Computed values

orthorhombic Hf<sub>3</sub>Ta<sub>2</sub>C<sub>5</sub> (Immm) by PET-OMat-S (machine-learned potential) => bulk modulus 261 GPa
rhombohedral Mg<sub>3</sub>ZnO<sub>4</sub> (R-3m), (11-20) slab, 4.5 Å film by PET-OMAD-S+D3(BJ) (machine-learned potential) => surface energy 2.7 J/m²
monoclinic NbWS<sub>4</sub> (Pm) by DFT-LDA => density of states within about 0.4 eV of the Fermi level 0.418 states/eV per atom
rhombohedral GaAl<sub>3</sub>As<sub>3</sub>Bi (R3m) by HSE06 hybrid DFT => computed smallest direct gap 0.185 eV